Relaxed structures from a DFT study of these cases:
- the Ti-B pair (Ti on Mo's site and interstitial B) in Mo (Im-3m); 108-site supercell
- Ti on Mo's site in Mo (Im-3m); 108-site supercell
- interstitial B in Mo (Im-3m); 108-site supercell

They can include metastable forms, forms that only their symmetry keeps from distorting, and reference structures, such as a clean host or a free molecule. Many lattices were held, and may come from another functional. Learned potentials proposed many of the starting structures, and made any amorphous part.

A supercell with Ti in place of Mo and interstitial B (1 B, 107 Mo and 1 Ti atoms), relaxed in r2SCAN:
109
Lattice="0 -9.4647 -9.4647 9.4647 -9.4647 0 -9.4647 -9.4647 0" pbc="T T T"
Mo 3.139 -25.236 -9.463
Mo 3.171 -15.771 -9.463
Mo -3.133 -25.22 -9.443
Mo -0.022 -25.22 -9.443
Mo 1.567 -23.633 -7.887
Ti -1.577 -23.256 -7.887
Mo -4.741 -20.479 -7.887
Mo 1.586 -20.479 -7.887
Mo 4.724 -20.528 -7.887
Mo -1.577 -20.418 -7.887
Mo 7.887 -17.759 -7.887
Mo -7.896 -17.371 -7.887
Mo 4.741 -17.371 -7.887
Mo -4.743 -17.34 -7.887
Mo -1.577 -17.328 -7.887
Mo 1.588 -17.34 -7.887
B 7.887 -15.776 -7.887
Mo -4.742 -14.204 -7.887
Mo -1.577 -14.221 -7.887
Mo 1.587 -14.204 -7.887
Mo 4.743 -14.168 -7.887
Mo -1.577 -11.144 -7.887
Mo 1.585 -11.063 -7.887
Mo -0.022 -25.22 -6.332
Mo 0.038 -22.009 -6.272
Mo -6.305 -18.923 -6.309
Mo -3.158 -18.894 -6.307
Mo 0.003 -18.894 -6.307
Mo 3.15 -18.923 -6.309
Mo -6.326 -15.771 -6.311
Mo -3.161 -15.77 -6.304
Mo 0.006 -15.77 -6.304
Mo 3.171 -15.771 -6.311
Mo 6.332 -15.756 -6.332
Mo -6.305 -12.619 -6.309
Mo -3.158 -12.642 -6.306
Mo 0.003 -12.642 -6.306
Mo 3.15 -12.619 -6.309
Mo 6.272 -12.545 -6.272
Mo -3.192 -9.52 -6.272
Mo 0.037 -9.52 -6.272
Mo -1.577 -20.479 -4.724
Mo 1.577 -20.502 -4.733
Mo 4.733 -17.351 -4.733
Mo -4.737 -17.348 -4.727
Mo -1.577 -17.34 -4.722
Mo 1.582 -17.348 -4.727
Mo -7.885 -14.194 -4.73
Mo -4.736 -14.203 -4.728
Mo -1.577 -14.204 -4.723
Mo 1.581 -14.203 -4.728
Mo 4.73 -14.194 -4.73
Mo 7.887 -14.168 -4.743
Mo -4.743 -11.051 -4.722
Mo -1.577 -11.063 -4.724
Mo 1.588 -11.051 -4.722
Mo 4.733 -11.037 -4.733
Mo -1.577 -7.906 -4.741
Mo 1.577 -7.887 -4.733
Mo -3.155 -18.923 -3.159
Mo 0 -18.923 -3.159
Mo 3.155 -18.919 -3.155
Mo -6.31 -15.768 -3.155
Mo 3.155 -15.768 -3.155
Mo 6.311 -15.771 -3.171
Mo -6.31 -12.618 -3.155
Mo -3.156 -12.619 -3.159
Mo 0.001 -12.619 -3.159
Mo 3.155 -12.618 -3.155
Mo 6.309 -12.619 -3.15
Mo -3.155 -9.458 -3.15
Mo 0 -9.458 -3.15
Mo 3.155 -9.455 -3.155
Mo -0.002 -6.306 -3.171
Mo 0.001 -3.154 -3.15
Mo -3.153 -15.771 -3.139
Mo -0.002 -15.771 -3.139
Mo -1.577 -17.371 -1.569
Mo 1.577 -17.351 -1.577
Mo -4.735 -14.194 -1.58
Mo -1.577 -14.168 -1.567
Mo 1.58 -14.194 -1.58
Mo 4.728 -14.203 -1.581
Mo -7.877 -11.051 -1.588
Mo 4.722 -11.051 -1.588
Mo 7.887 -11.063 -1.585
Mo -4.732 -11.037 -1.577
Mo -1.577 -11.014 -1.586
Mo 1.577 -11.037 -1.577
Mo -4.737 -7.883 -1.582
Mo -1.577 -7.876 -1.588
Mo 1.582 -7.883 -1.582
Mo 4.733 -7.887 -1.577
Mo -1.577 -4.74 -1.587
Mo 1.581 -4.738 -1.581
Mo 3.159 -12.619 -0.001
Mo -3.193 -12.545 -0.038
Mo 0.038 -12.545 -0.038
Mo -9.427 -9.52 -0.037
Mo -6.305 -9.458 0
Mo 3.15 -9.458 0
Mo 6.272 -9.52 -0.037
Mo -3.158 -9.43 -0.003
Mo 0.003 -9.43 -0.003
Mo -3.161 -6.305 -0.006
Mo 0.006 -6.305 -0.006
Mo -3.158 -3.178 -0.003
Mo 0.003 -3.178 -0.003
Mo 3.15 -3.154 -0.001

A supercell with Ti in place of Mo and interstitial B (1 B, 107 Mo and 1 Ti atoms), relaxed in r2SCAN:
109
Lattice="0 -9.4647 -9.4647 9.4647 -9.4647 0 -9.4647 -9.4647 0" pbc="T T T"
Mo 3.154 -22.082 -9.458
Mo -6.313 -18.933 -9.458
Mo -3.155 -18.935 -9.454
Mo 0.002 -18.93 -9.458
Mo -6.315 -15.774 -9.454
Mo 0.01 -15.774 -9.454
Mo -3.154 -12.609 -9.454
Mo 0.003 -12.616 -9.458
Mo -3.154 -15.773 -9.438
Ti -1.585 -23.67 -7.887
Mo 1.556 -23.665 -7.887
Mo -4.731 -20.523 -7.887
Mo -1.581 -20.528 -7.887
Mo 1.578 -20.506 -7.887
Mo 4.734 -20.491 -7.887
Mo -7.903 -17.351 -7.887
Mo -4.74 -17.36 -7.887
Mo -1.572 -17.358 -7.887
Mo 1.594 -17.35 -7.887
Mo 4.742 -17.342 -7.887
Mo 7.871 -17.332 -7.887
B 6.301 -15.783 -7.887
Mo -4.739 -14.191 -7.887
Mo -1.571 -14.191 -7.887
Mo 1.593 -14.198 -7.887
Mo 4.752 -14.214 -7.887
Mo -1.579 -11.026 -7.887
Mo 1.578 -11.042 -7.887
Mo 0.008 -22.076 -6.299
Mo 3.154 -22.082 -6.317
Mo -3.155 -18.935 -6.32
Mo 0.002 -18.93 -6.317
Mo 3.15 -18.934 -6.307
Mo -6.315 -15.774 -6.32
Mo -3.154 -15.773 -6.337
Mo 0.01 -15.774 -6.32
Mo 3.162 -15.774 -6.287
Mo -3.154 -12.609 -6.32
Mo 0.003 -12.616 -6.316
Mo 3.148 -12.616 -6.306
Mo 6.301 -12.616 -6.279
Mo -3.154 -9.458 -6.287
Mo 0.003 -9.472 -6.306
Mo 3.152 -9.468 -6.317
Mo 0.003 -6.319 -6.279
Mo 6.308 -15.776 -5.911
Mo -4.739 -17.358 -4.759
Mo -1.575 -17.357 -4.759
Mo -4.737 -14.194 -4.759
Mo -1.574 -14.194 -4.762
Mo -1.576 -20.503 -4.733
Mo 1.571 -20.513 -4.74
Mo 1.574 -17.357 -4.734
Mo 4.698 -17.387 -4.673
Mo -7.883 -14.196 -4.733
Mo 1.575 -14.196 -4.736
Mo 4.697 -14.163 -4.67
Mo 7.923 -14.162 -4.672
Mo -4.737 -11.045 -4.734
Mo -1.576 -11.044 -4.736
Mo 1.58 -11.04 -4.732
Mo 4.736 -11.044 -4.74
Mo -1.543 -7.922 -4.67
Mo 1.575 -7.883 -4.74
Mo -3.154 -15.774 -3.261
Mo -3.153 -18.937 -3.179
Mo 0.007 -18.937 -3.167
Mo -6.317 -15.773 -3.179
Mo 0.007 -15.774 -3.182
Mo -6.318 -12.613 -3.167
Mo -3.155 -12.613 -3.182
Mo 0.005 -12.614 -3.169
Mo 3.148 -9.471 -3.165
Mo 3.148 -15.773 -3.131
Mo 3.147 -12.613 -3.142
Mo 6.31 -12.613 -3.128
Mo -6.316 -9.471 -3.144
Mo -3.153 -9.472 -3.131
Mo 0.007 -9.472 -3.142
Mo 0.007 -6.31 -3.128
Mo 0.005 -3.149 -3.141
Mo -3.154 -6.309 -3.048
Mo -1.543 -17.387 -1.639
Mo 1.575 -17.348 -1.57
Mo -4.767 -14.163 -1.639
Mo -1.542 -14.162 -1.638
Mo 1.581 -14.196 -1.576
Mo 4.728 -14.194 -1.551
Mo -7.885 -11.04 -1.577
Mo -4.728 -11.044 -1.57
Mo -1.576 -11.038 -1.576
Mo 1.571 -11.048 -1.57
Mo 4.727 -11.045 -1.576
Mo 7.889 -11.044 -1.574
Mo -4.739 -7.894 -1.551
Mo -1.575 -7.892 -1.551
Mo 1.574 -7.892 -1.576
Mo 4.698 -7.922 -1.637
Mo 1.575 -4.731 -1.574
Mo -1.574 -4.729 -1.548
Mo -3.157 -15.776 -0.399
Mo 0.003 -15.783 -0.03
Mo -3.164 -12.616 -0.03
Mo 0.008 -12.611 -0.011
Mo 3.15 -9.47 -0.003
Mo 6.311 -9.458 -0.023
Mo 3.162 -6.309 -0.023
Mo 3.148 -3.152 -0.004
Mo 0.003 -0.007 -0.004

A supercell with Ti in place of Mo and interstitial B (1 B, 107 Mo and 1 Ti atoms), relaxed in r2SCAN:
109
Lattice="0 -9.4647 -9.4647 9.4647 -9.4647 0 -9.4647 -9.4647 0" pbc="T T T"
Mo 3.156 -22.085 -9.462
Mo -6.306 -18.932 -9.461
Mo 3.151 -18.932 -9.461
Mo -6.306 -15.772 -9.46
Mo 3.151 -15.772 -9.46
Mo -3.157 -12.624 -9.461
Mo 0.002 -12.624 -9.461
Mo 3.154 -12.621 -9.462
Mo -3.157 -18.933 -9.437
Mo 0.002 -18.933 -9.437
Mo -3.159 -15.772 -9.437
Mo 0.004 -15.772 -9.437
Mo 7.887 -17.346 -8.303
Ti -1.577 -23.678 -7.9
Mo 1.572 -23.657 -7.889
Mo -4.737 -20.509 -7.882
Mo -1.577 -20.527 -7.877
Mo 1.582 -20.509 -7.882
Mo 4.729 -20.509 -7.891
Mo -7.892 -17.352 -7.911
Mo -4.742 -17.353 -7.878
Mo -1.577 -17.353 -7.861
Mo 1.587 -17.353 -7.878
Mo 4.737 -17.352 -7.911
Mo -4.737 -14.193 -7.881
Mo -1.577 -14.187 -7.878
Mo 1.582 -14.193 -7.881
Mo 4.738 -14.193 -7.889
Mo -1.577 -11.036 -7.911
Mo 1.58 -11.044 -7.891
Mo 0.007 -22.092 -6.3
Mo -3.161 -18.934 -6.311
Mo 0.006 -18.934 -6.311
Mo 3.171 -18.926 -6.311
B 7.887 -17.34 -6.319
Mo -6.324 -15.775 -6.31
Mo -3.161 -15.768 -6.312
Mo 0.006 -15.768 -6.312
Mo 3.169 -15.775 -6.31
Mo 6.313 -15.797 -6.295
Mo -6.307 -12.619 -6.31
Mo -3.152 -12.603 -6.311
Mo -0.003 -12.603 -6.311
Mo 3.152 -12.619 -6.31
Mo 6.303 -12.627 -6.3
Mo 3.139 -9.462 -6.311
Mo -3.136 -9.447 -6.311
Mo -0.019 -9.447 -6.311
Mo -0.004 -6.332 -6.295
Mo -1.577 -17.353 -4.761
Mo -1.577 -20.515 -4.741
Mo 1.576 -20.515 -4.743
Mo -4.743 -17.354 -4.741
Mo 1.588 -17.354 -4.741
Mo 4.742 -17.346 -4.714
Mo -7.883 -14.193 -4.726
Mo -4.736 -14.193 -4.739
Mo -1.577 -14.188 -4.743
Mo 1.581 -14.193 -4.739
Mo 4.728 -14.193 -4.726
Mo 7.887 -14.2 -4.714
Mo -4.737 -11.042 -4.727
Mo -1.577 -11.035 -4.71
Mo 1.582 -11.042 -4.727
Mo 4.734 -11.05 -4.743
Mo 1.567 -7.881 -4.714
Mo -1.577 -7.886 -4.333
Mo -3.157 -18.935 -3.183
Mo 0.003 -18.935 -3.183
Mo 3.152 -18.931 -3.158
Mo -6.307 -15.77 -3.158
Mo -3.157 -15.771 -3.186
Mo 0.003 -15.771 -3.186
Mo 3.152 -15.77 -3.158
Mo -9.463 -12.617 -3.153
Mo -6.308 -12.62 -3.156
Mo -3.156 -12.624 -3.162
Mo 0.001 -12.624 -3.162
Mo 3.154 -12.62 -3.156
Mo 6.308 -12.617 -3.153
Mo 3.158 -9.466 -3.158
Mo 6.276 -15.739 -3.09
Mo -3.188 -9.5 -3.093
Mo 0.033 -9.5 -3.093
Mo 0.034 -6.274 -3.09
Mo -1.577 -17.354 -1.69
Mo 1.581 -17.348 -1.599
Mo -4.74 -14.191 -1.59
Mo -1.577 -14.189 -1.594
Mo 1.585 -14.191 -1.59
Mo 4.723 -14.189 -1.566
Mo -4.734 -11.055 -1.561
Mo -1.577 -11.05 -1.555
Mo 1.579 -11.055 -1.561
Mo -7.877 -11.048 -1.591
Mo 4.722 -11.048 -1.591
Mo 7.887 -11.05 -1.602
Mo -4.741 -7.89 -1.555
Mo 1.586 -7.89 -1.555
Mo 4.729 -7.883 -1.599
Mo -1.577 -4.725 -1.552
Mo 1.586 -4.725 -1.566
Mo -1.577 -7.888 -1.471
Mo -3.196 -15.747 -0.07
Mo 0.041 -15.747 -0.07
Mo -9.429 -9.504 -0.063
Mo 6.274 -9.504 -0.063
Mo -3.163 -12.613 -0.005
Mo 0.009 -12.613 -0.005

A supercell with Ti in place of Mo and interstitial B (1 B, 107 Mo and 1 Ti atoms), relaxed in r2SCAN:
109
Lattice="0 -9.4647 -9.4647 9.4647 -9.4647 0 -9.4647 -9.4647 0" pbc="T T T"
Mo 6.277 -22.051 -9.406
Mo -3.188 -15.807 -9.406
Mo 0.033 -15.807 -9.406
Mo 0.033 -12.587 -9.406
Ti -1.577 -23.662 -7.987
Mo 1.582 -23.662 -7.914
Mo -4.742 -20.497 -7.897
Mo -1.577 -20.503 -7.914
Mo 1.587 -20.497 -7.897
Mo 4.725 -20.499 -7.876
Mo -7.878 -17.362 -7.897
Mo -4.74 -17.359 -7.876
Mo -1.577 -17.358 -7.863
Mo 1.585 -17.359 -7.876
Mo 4.723 -17.362 -7.897
Mo 7.887 -17.356 -7.914
Mo -4.738 -14.197 -7.863
Mo 1.583 -14.197 -7.863
Mo 4.728 -14.197 -7.914
Mo -1.577 -11.036 -7.863
Mo 1.585 -11.035 -7.876
Mo -1.577 -14.197 -7.781
Mo -3.196 -22.043 -6.372
Mo 0.041 -22.043 -6.372
Mo -9.423 -15.816 -6.372
Mo 6.268 -15.816 -6.372
Mo -3.157 -18.923 -6.308
Mo 0.002 -18.923 -6.308
Mo 3.155 -18.929 -6.311
Mo -6.303 -15.776 -6.308
Mo -3.158 -15.777 -6.285
Mo 0.003 -15.777 -6.285
Mo 3.149 -15.776 -6.308
Mo -6.303 -12.618 -6.308
Mo -3.158 -12.617 -6.285
Mo 0.003 -12.617 -6.285
Mo 3.149 -12.618 -6.308
Mo -3.157 -9.471 -6.308
Mo 0.002 -9.471 -6.308
Mo 3.155 -9.465 -6.311
Mo 7.887 -14.197 -5.16
Mo -1.577 -20.511 -4.756
Mo -7.891 -14.197 -4.756
Mo 4.736 -14.197 -4.756
Mo -1.577 -7.883 -4.756
Mo 1.576 -20.508 -4.74
Mo -4.738 -17.357 -4.722
Mo -1.577 -17.361 -4.721
Mo 1.583 -17.357 -4.722
Mo 4.734 -17.351 -4.74
Mo -4.742 -14.197 -4.721
Mo -1.577 -14.197 -4.704
Mo 1.587 -14.197 -4.721
Mo -4.738 -11.037 -4.722
Mo -1.577 -11.033 -4.721
Mo 1.583 -11.037 -4.722
Mo 4.734 -11.043 -4.74
Mo 1.576 -7.886 -4.74
Mo -0.004 -18.944 -3.155
Mo 3.155 -18.929 -3.157
Mo -3.16 -15.779 -3.157
Mo 0.005 -15.779 -3.157
Mo 3.17 -15.771 -3.155
B 7.887 -14.197 -3.178
Mo -6.325 -12.624 -3.155
Mo -3.16 -12.615 -3.157
Mo 0.005 -12.615 -3.157
Mo 3.17 -12.624 -3.155
Mo 6.326 -12.636 -3.156
Mo 3.155 -9.465 -3.157
Mo 6.314 -9.48 -3.155
Mo -3.151 -9.45 -3.155
Mo -0.004 -9.45 -3.155
Mo -3.139 -6.294 -3.156
Mo -0.016 -6.294 -3.156
Mo 3.14 -6.306 -3.155
Mo -0.016 -3.171 -3.156
Mo -1.577 -17.363 -1.588
Mo 1.575 -17.349 -1.576
Mo -4.743 -14.197 -1.588
Mo -1.577 -14.197 -1.587
Mo 1.588 -14.197 -1.588
Mo 4.737 -14.197 -1.556
Mo -7.882 -11.037 -1.577
Mo -4.73 -11.045 -1.576
Mo -1.577 -11.031 -1.588
Mo 1.575 -11.045 -1.576
Mo 4.727 -11.037 -1.577
Mo 7.887 -11.047 -1.556
Mo -4.737 -7.892 -1.577
Mo -1.577 -7.883 -1.556
Mo 1.583 -7.892 -1.577
Mo 4.735 -7.885 -1.576
Mo 1.573 -4.732 -1.556
Mo -1.577 -4.732 -1.186
Mo 0.001 -18.929 -0.003
Mo -3.168 -15.788 -0.037
Mo 0.013 -15.788 -0.037
Mo 3.155 -15.776 -0.003
Mo -6.31 -12.618 -0.003
Mo -3.168 -12.606 -0.037
Mo 0.013 -12.606 -0.037
Mo 3.155 -12.618 -0.003
Mo -6.31 -9.465 -0.002
Mo -3.156 -9.465 -0.003
Mo 0.001 -9.465 -0.003
Mo 3.155 -9.465 -0.002
Mo 6.309 -9.465 -0.003
Mo 3.155 -6.311 -0.003

A supercell with Ti in place of Mo and interstitial B (1 B, 107 Mo and 1 Ti atoms), relaxed in r2SCAN:
109
Lattice="0 -9.4647 -9.4647 9.4647 -9.4647 0 -9.4647 -9.4647 0" pbc="T T T"
Mo 3.168 -22.076 -9.463
Mo 6.301 -22.075 -9.464
Mo -6.3 -18.939 -9.463
Mo 3.133 -18.923 -9.462
Mo 6.333 -18.926 -9.462
Mo -3.18 -15.773 -9.464
Mo -0.107 -15.773 -9.463
Mo 2.745 -15.772 -9.462
B 4.725 -15.77 -9.46
Mo 3.131 -12.626 -9.463
Mo 1.599 -23.66 -7.885
Mo -4.733 -20.52 -7.89
Mo -1.58 -20.513 -7.886
Mo 1.582 -20.51 -7.885
Mo 4.733 -20.49 -7.89
Mo -7.859 -17.356 -7.884
Mo -4.732 -17.359 -7.881
Mo -1.603 -17.356 -7.884
Mo 1.518 -17.388 -7.851
Mo 7.951 -17.376 -7.852
Mo 4.736 -17.335 -7.905
Mo -4.732 -14.191 -7.881
Mo -1.604 -14.193 -7.883
Mo 1.516 -14.16 -7.85
Mo 4.744 -14.209 -7.9
Mo -1.58 -11.044 -7.885
Mo 1.581 -11.037 -7.885
Ti -1.508 -23.624 -7.849
Mo 0.017 -22.072 -6.298
Mo -3.16 -18.929 -6.307
Mo -0.012 -18.936 -6.302
Mo 3.152 -18.932 -6.307
Mo -9.431 -15.783 -6.293
Mo -6.296 -15.773 -6.301
Mo -3.164 -15.774 -6.301
Mo -0.024 -15.774 -6.301
Mo 3.131 -15.773 -6.316
Mo 6.327 -15.778 -6.307
Mo -6.304 -12.617 -6.307
Mo -3.162 -12.616 -6.306
Mo -0.012 -12.612 -6.302
Mo 3.149 -12.616 -6.307
Mo 6.307 -12.608 -6.298
Mo -3.152 -9.469 -6.307
Mo 0.01 -9.474 -6.303
Mo 3.161 -9.467 -6.307
Mo 4.736 -17.345 -4.752
Mo -1.579 -20.506 -4.732
Mo 1.575 -20.511 -4.737
Mo -4.734 -17.352 -4.715
Mo -1.58 -17.355 -4.736
Mo 1.582 -17.355 -4.727
Mo -7.882 -14.195 -4.736
Mo -4.732 -14.199 -4.716
Mo -1.58 -14.195 -4.734
Mo 1.581 -14.195 -4.728
Mo 4.731 -14.199 -4.746
Mo 7.885 -14.196 -4.739
Mo -4.733 -11.041 -4.731
Mo -1.579 -11.042 -4.732
Mo 1.581 -11.04 -4.73
Mo 4.738 -11.047 -4.738
Mo -1.58 -7.89 -4.728
Mo 1.576 -7.883 -4.741
Mo -3.151 -18.932 -3.158
Mo 0.01 -18.936 -3.162
Mo -3.131 -15.772 -3.152
Mo 0.024 -15.774 -3.162
Mo 3.165 -15.772 -3.164
Mo 6.301 -15.774 -3.161
Mo -6.313 -12.617 -3.158
Mo -3.152 -12.617 -3.159
Mo 0.01 -12.613 -3.164
Mo 3.161 -12.617 -3.158
Mo 6.305 -12.617 -3.155
Mo 9.452 -12.612 -3.161
Mo -6.304 -9.468 -3.158
Mo -3.16 -9.468 -3.158
Mo -0.012 -9.472 -3.162
Mo 3.154 -9.466 -3.156
Mo -0.024 -6.309 -3.159
Mo 3.133 -6.307 -3.149
Mo -1.515 -17.389 -1.614
Mo 1.601 -17.352 -1.577
Mo -4.729 -14.215 -1.56
Mo -1.514 -14.162 -1.602
Mo 1.606 -14.193 -1.582
Mo 4.733 -14.19 -1.584
Mo -4.728 -11.062 -1.57
Mo 1.576 -11.051 -1.574
Mo -7.883 -11.037 -1.581
Mo -1.58 -11.038 -1.581
Mo 4.731 -11.025 -1.578
Mo 7.884 -11.046 -1.58
Mo -4.734 -7.895 -1.585
Mo -1.604 -7.892 -1.582
Mo 1.519 -7.926 -1.616
Mo 4.742 -7.866 -1.556
Mo -1.603 -4.729 -1.582
Mo 1.518 -4.696 -1.614
Mo -2.756 -15.785 -0.01
Mo 0.112 -15.778 -0.003
Mo -3.137 -12.617 -0.003
Mo 0.033 -12.602 -0.008
Mo -9.441 -9.472 0.001
Mo -3.163 -9.471 0.001
Mo -0.024 -9.469 0.001
Mo -6.28 -6.309 0.001
Mo -0.024 -3.147 0
